amorphous InGaZnO4 of low density (5.53 g/cm³), O atom (bonded to 3 In and 1 Ga at 1.81 to 2.38 Å), defect-free, quenched sample 3 by LAK on r2SCAN geometries (remark: such values missed their lab check; a learned potential made the glass) -> ¹⁷O C_Q -3.58 MHz
amorphous 1:2:1 indium-gallium-zinc oxide, O atom (bonded to 1 In, 1 Ga and 1 Zn; 3.64 Å from the defect) at interstitial H (charge -1; as a hydroxyl; nearest metals Ga at 2.4 Å, In at 2.5 Å, Ga at 2.8 Å, Ga at 2.9 Å and In at 3.0 Å) by LAK on r2SCAN geometries (remark: such values missed their lab check; a learned potential made the glass; it may ionize in a larger cell; metals trap two of the electrons, and in HSE06 such forms are almost never as stable as charge +1; includes a lasting rearrangement of the glass; the sign means little, as η is near 1) -> ¹⁷O C_Q 4.81 MHz
a-Ga2O3, O atom (bonded to 3 Ga; 3.95 Å from the defect) at interstitial H (charge -1; as a hydroxyl; nearest metals Ga at 2.4 Å, Ga at 2.7 Å, Ga at 3.6 Å, Ga at 3.7 Å and Ga at 3.7 Å) by LAK on r2SCAN geometries (remark: such values missed their lab check; a learned potential made the glass; metals trap two of the electrons, and in HSE06 such forms are almost never as stable as charge +1) -> ¹⁷O C_Q 5.45 MHz
amorphous In-Ga-Zn oxide (In:Ga:Zn = 3:1:2), O atom (bonded to 1 In and 3 Zn at 1.95 to 2.09 Å), defect-free, quenched sample 2 by LAK on r2SCAN geometries (remark: such values missed their lab check; a learned potential made the glass) -> ¹⁷O C_Q 3.09 MHz